First-principles data

LaCuOS (P4/nmm) / HSE06+D3(BJ) / calculated direct band gap 2.873 eV; vs experiment: band gap = 3.1 eV (ZrCuSiAs type, direct)
Rb2WO4 (C2/m) / DFT-PBE / calculated direct band gap 4.892 eV
Ba2ZrPbO6 (P4/mmm), -1.5% uniaxial deformation along [001] / DFT-PBEsol / calculated direct band gap 1.072 eV
CsLiH2O2 (Pm) / PBE0@PBE / calculated direct band gap 5.509 eV
Ba2TiSnO6 (P4/mmm), +2% uniaxial deformation along [100] / DFT-PBEsol / calculated direct band gap 2.769 eV
PbZnSe2 (P-6m2) / B3LYP (remark: doubtful: the step to a band edge, which was taken from another method's bands, may not hold here) / calculated direct band gap 1.154 eV
ordered SrZr0.5Ti0.5O3 (P4/mmm) / DFT (LDA) / calculated direct band gap 2.055 eV
SiGeP2O (P21) / DFT-r2SCAN / calculated direct band gap 1.775 eV